DFT results

Calculations on NaLi2Br3 (Cmc21) with DFT (r2SCAN) yield an energy of formation of -1.7 eV per atom.
With r2SCAN+rVV10, we obtain for BiPt<sub>2</sub>Te (No. 166) an energy of formation of -0.1 eV per atom.
Calculations on CaCo<sub>2</sub>Ga<sub>9</sub> (No. 191) with DFT (r2SCAN) yield an energy of formation of -0.3 eV per atom.
With r2SCAN+rVV10, we obtain for CaSe<sub>3</sub>TlY (No. 44) an energy of formation of -1.8 eV per atom.